Calculated properties

HISS + transition-state theory with a kT/h prefactor run on a Si dangling bond (backed by three C) near the interface of SiO2 on the polar faces of 4H-SiC (model 3), 0.6 Å into the 4H-SiC from interface 1, the Si face, (0001), of 4H-SiC against SiO2, total charge 0, reaction: Si• + NH3 → Si-NH2 + H (remark: one path at one site in one model; the dangling bond's spin starts on another atom; the bonds that change differ from those named; the released atom ends up bonded, not free; not checked against measurements) finished: lg(kf/s⁻¹), ZPE-corrected, at 125 °C = 5.2, lg(kf/s⁻¹), ZPE-corrected, at 400 °C = 8.6, decadic logarithm of the ZPVE-corrected rate constant of the reverse reaction in s⁻¹ at 125 °C = -11.7, decadic logarithm of the ZPVE-corrected rate constant of the reverse reaction in s⁻¹ at 400 °C = -1.4
r²SCAN+rVV10 + transition-state theory with a kT/h prefactor run on regular Hf-O bond near the interface of monoclinic HfO2(001) on amorphous SiO2, 0.1 Å into the monoclinic HfO2 from interface 2, total charge 0, reaction: among the atoms of Hf-O + H2, a step that breaks Si-O and H-H and forms Si-H, Si-O and O-H (remark: one path at one site in one model; a more direct path may be much lower; not checked against measurements) finished: lg(kf/s⁻¹), ZPE-corrected, at 125 °C = -16.3, lg(kf/s⁻¹), ZPE-corrected, at 400 °C = -4.2, decadic logarithm of the ZPVE-corrected rate constant of the reverse reaction in s⁻¹ at 125 °C = 4.3, decadic logarithm of the ZPVE-corrected rate constant of the reverse reaction in s⁻¹ at 400 °C = 8.0
r²SCAN + transition-state theory with a kT/h prefactor run on near-interface trivalent silicon (two Si back bonds, one O back bond), HfSiO4 on Si(001), 0.6 Å into the Si from interface 2, the lower (001) face of Si against HfSiO4, total charge 0, reaction: Si-Cl + H2O → Si-OH + HCl (remark: one path at one site in one model; more than one step, with one saddle converged; not checked against measurements) finished: lg(kf/s⁻¹), ZPE-corrected, at 125 °C = -5.3, lg(kf/s⁻¹), ZPE-corrected, at 400 °C = 2.4, decadic logarithm of the ZPVE-corrected rate constant of the reverse reaction in s⁻¹ at 125 °C = 10.9, decadic logarithm of the ZPVE-corrected rate constant of the reverse reaction in s⁻¹ at 400 °C = 12.0
r²SCAN+rVV10 + transition-state theory with a kT/h prefactor run on regular arsenic-arsenic bond near the interface of Al2O3 with the arsenic-terminated (001) face of In0.5Ga0.5As, 1.2 Å into the In0.5Ga0.5As from interface 2, the lower As-terminated (001) face of In0.5Ga0.5As against Al2O3, total charge 0, reaction: among the atoms of As-As + HF, a step that breaks As-H, As-As and Al-F and forms As-As, As-H, Al-O, Al-F, O-Al and Al-F (remark: one path at one site in one model; a more direct path may be much lower; not checked against measurements) finished: lg(kf/s⁻¹), ZPE-corrected, at 125 °C = -2.9, lg(kf/s⁻¹), ZPE-corrected, at 400 °C = 3.8, decadic logarithm of the ZPVE-corrected rate constant of the reverse reaction in s⁻¹ at 125 °C = -14.9, decadic logarithm of the ZPVE-corrected rate constant of the reverse reaction in s⁻¹ at 400 °C = -3.3